formula  symmetry  system  functional  remark  specific surface energy [J/m²]
Pd6Al5  Immm  (001) surface, 6.4 Å film  DFT-PBEsol  -  1.42
Sr2P (110)  No. 227  11.0 Å film  DFT-HSE06  doubtful: it includes the strain energy of another functional's geometry  0.66
Fe3Co2Ni2  R3m  (11-20) surface, 4.9 Å film  DFT-r2SCAN  -  2.35
TiVO4 (100)  No. 51  7.6 Å film  SevenNet-0 (machine-learned potential)  -  0.53
HfGe2 (110)  No. 63  14.7 Å film  DFT-PBEsol  -  1.72
Y2C electride (10-11)  No. 166  6.1 Å film  PET-OMAD-S (machine-learned potential)  -  0.94
YbAu2 (110)  No. 139  10.3 Å film  DFT-HSE06  doubtful: it includes the strain energy of another functional's geometry  0.58
MgCrO3  R-3  (0001) surface, 9.1 Å film  DFT-HSE06  doubtful: it includes the strain energy of another functional's geometry  0.49
Hf2RuSi2 (010)  No. 12  8.0 Å film  DFT-PBEsol  -  2.65
Ca4AuSnN2 (010)  No. 38  7.0 Å film  HSEsol  doubtful: it includes the strain energy of another functional's geometry  1.11
Ga2GeTe  I-42d  (110) surface, 8.4 Å film  DFT-HSE06  -  0.55
MgYPt2 (110)  No. 123  9.8 Å film  DFT-HSE06  doubtful: it includes the strain energy of another functional's geometry  1.10
CaLa2ThN4 (100)  No. 139  7.7 Å film  PET-OMat-S (machine-learned potential)  -  0.70
RbSbS2 (001)  No. 2  11.5 Å film  DFT-HSE06  -  0.11
Ti3TaIn2 (110)  No. 123  9.3 Å film  rVV10  doubtful: it includes the strain energy of another functional's geometry  1.78
LaNi2BiAs  P4/nmm  (100) surface, 4.4 Å film  DFT-r2SCAN  doubtful: the cells may differ in a second way, such as a distortion that only some of them made, so their differences needn't come from the stated change  0.73
BeZn3Te4  I-42m  (100) surface, 14.9 Å film  DFT-PBEsol  -  0.90
Pt4B (0001)  No. 166  15.8 Å film  DFT-r2SCAN  -  1.36
RbSnCl2I (001)  No. 11  8.2 Å film  PET-MAD-S 1.6 (machine-learned potential)  -  0.07
Tb2Fe2CSi2 (010)  No. 12  3.9 Å film  MACE-MPA-0 (machine-learned potential)  -  1.80
Co5Ga6 (001)  No. 71  6.0 Å film  SOGGA  doubtful: it includes the strain energy of another functional's geometry  1.86
Sc3Hf2N4  C2/m  (001) surface, 20.2 Å film  PET-OMAD-S (machine-learned potential)  -  1.80
TiMo2Al2  P4/mbm  (100) surface, 10.1 Å film  SevenNet-0 (machine-learned potential)  -  1.76
TiCoAl (001)  No. 63  4.0 Å film  DFT-PBEsol  -  2.15